- MnSbSe2I in C2/m, (001)-layered antiferromagnetic order: r2SCAN meta-GGA calculated VBM–CBM gap 0.97 eV
- WTiSi2 in Pmc21, biaxially strained by +1% in the (001) plane: GGA-PBEsol maximum distance from Ti to its first-shell neighbors 2.604 Å, ε_⊥ (normal to the (001) plane) -0.964 %